Task: estimate the r²SCAN result for tetragonal Pt-Ga-Sn compound Pt₆GaSn [I4̄2m].
Answer: mean Bader charge (Pt) -0.38 e, mean Bader charge (Ga) 0.96 e and mean Bader charge (Sn) 1.29 e

Task: estimate the r²SCAN+rVV10 result for rhombohedral YbPb₂P₂ (ytterbium lead phosphide) [R3̄m].
Answer: permittivity at 633 nm (ε1) 14 and permittivity at 633 nm (ε2) 11

Task: estimate the r²SCAN result for tetragonal Ir-Mo-Al compound Ir₂MoAl [P4/mmm].
Answer: quadrupole coupling size (Al) 1.19 MHz and highest NQR line (Al) 0.356 MHz

Task: estimate the r²SCAN result for cubic Hf₄Co₇Si₆ (hafnium cobalt silicide) [Im3̄m].
Answer: net spin moment (with spin-orbit coupling) 0.77 μB per formula unit

Q: What does r²SCAN+rVV10 give for half-Heusler LiMgBi [F4̄3m]?
A: The electron density of states mass is 0.082 m_e, the effective density of conduction states at 300 K is 5.9e+17 per cm³, the distance to the next conduction band is 2.35 eV, the hole mass is 0.40 m_e, the hole density of states mass is 1.6 m_e and the effective density of valence states at 300 K is 5.1e+19 per cm³.

Task: estimate the r²SCAN+U result for monoclinic Mn₅Ti₃O₁₆ (manganese titanium oxide) [Cm].
Answer: hole mass (at 6° from c) 7.2 m_e, hole mass (along b) 11 m_e and hole mass (at 6° from the normal to the bc plane) 16 m_e

Q: What does r²SCAN give for rhombohedral Ca-La-Ni-Pt compound CaLa₂Ni₃Pt₆ [R3̄m]?
A: The magnetisation is 0.087 T and the spin polarisation at Fermi level is -27 %.

Task: estimate the r²SCAN+U result for cubic SrCu₃O₄ (strontium copper oxide) [Pm3̄n].
Answer: formation energy -1.33 eV per atom